Calculated properties

Within r²SCAN on r²SCAN+rVV10 geometries, a surface N atom (bonded to 2 Al, and to Mo of the adsorbate; 0.2 Å above the adsorbate-free surface's top heavy atom) beside reacted MoF6 (split into F4Mo (on Al and N) and 2 × F (on Al)) on clean AlN(101̄0) (at a coverage of 1.08/nm²) (remark: other products may be lower) is found to have a Bader charge of N (ground state) of -1.34 e.
Within DFT-r2SCAN, a nitrogen-on-boron antisite defect next to beryllium replacing boron (NB–BeB) in h-BN [#194] (at the measured lattice, charge -1, atom: N with 2 B at 1.40 Å and 1 Be at 1.54 Å, 1.5 Å from the defect) is found to have a Bader charge of N (ground state) of -2.25 e and a change in the Bader charge of N (from the perfect crystal) of -0.03 e.
Within r²SCAN on r²SCAN+rVV10 geometries, a surface N atom (bonded to H and Ga, and to Hf of the adsorbate; level with the adsorbate-free surface's top heavy atom) beside the adsorbed product of the step N-H* + Hf(NMe2)4 → N-Hf(NMe2)3* + HNMe2 on GaN(101̄0) with one NH₂ on each surface Ga atom and one H on each surface N atom (at a coverage of 1.01/nm²) (remark: the product may have lower forms) is found to have a Bader charge of N (ground state) of -1.54 e and a Bader charge of N (with the core hole, counting its charge) of -1.31 e.